formula  symmetry  case  method  ionization potential [eV]  experiment
Ga2AlP3  Imm2  (010) surface, 11.7 Å film  HSE06@PBE  5.95  -
Cd2HgS2Te  P3m1  (11-20)-oriented surface, 4.3-Å-thick slab  DFT-r2SCAN  5.85  -
wurtzite gallium(III) arsenide  -  (11-20)-oriented surface, 8.0-Å-thick slab  DFT-PBEsol  5.23  GaAs (phase not stated): ionisation energy 5.47 eV (photothreshold)
ZnHgSeTe  R3m  (11-20)-oriented surface, 6.4-Å-thick slab  DFT-PBEsol  5.28  -